Computed values

methylated a-SiO2 representing SiOCH, with surface densities of 2.8 nm⁻² for Si-CH3 and 1.4 nm⁻² for OH, reaction CoCp(CO)2 → Co(C5H5)(CO)* + CO (CoCp(CO)2 = dicarbonyl(cyclopentadienyl)cobalt) at a full inhibitor layer of acetic acid (bound by AcOH + OH* → C2H3O2* + H2O; 0.7 per nm²), in-plane cell area 1.45 nm², pressure of the gas 10 Pa / transition-state theory on ωB97M-V//r2SCAN+rVV10 (remark: not checked against measurements; one patch of a glass that a learned potential made; the slab may have a lower form; with estimated vibrations) / 250 °C desorption rate constant of the gaseous product, as log10(k/s⁻¹): 13.0